We ran GGA-PBEsol on a rock-salt hafnium monocarbide(001) slab (space group Fm-3m) (11.5 Å film) and found that its ⟨dNN⟩ is 2.258 Å, its slab thickness between the outermost nuclei is 9.235 Å and its min. internuclear distance is 2.206 Å. When ZrW3Te8 (space group Pm) is calculated with optB88-vdW (remark: doubtful: it includes the strain energy of another functional's geometry), the formation energy per atom is -0.14 eV per atom.